Calculated properties

| Formula | Space group | System | Method | ²⁷Al nuclear quadrupole coupling constant (NQCC) [MHz] | Local spin population from Voronoi analysis [electrons] |
|---|---|---|---|---|---|
| α-Al2O3 | - | Tc on the Al site (Tc_Al), charge -1, spin 1/2, about C3 symmetry, nucleus: Al with 6 O at 1.81 to 1.99 Å, 3.52 Å from the atom with the most spin, mean of 3 alike | PBEsol on HSE06 geometries | -4.31 | 0.001 |
| w-AlN | - | Ga-vacancy pair (Ga_Al–Va_N), charge +2, spin 1/2, about Cs symmetry, nucleus: Al with 4 N at 1.88 to 1.89 Å, 3.13 Å from the atom with the most spin | DD-PBE0 on HSE06 geometries | 0.82 | 0.004 |
| rutile SnO2 | P42/mnm | Al on Sn's site next to F on O's site, charge +1, spin 1/2, about Cs symmetry, nucleus: Al with 5 O at 1.85 to 2.04 Å, part of the defect, 2.04 Å from the atom with the most spin | r²SCAN on HSE06 geometries | 7.39 | -0.009 |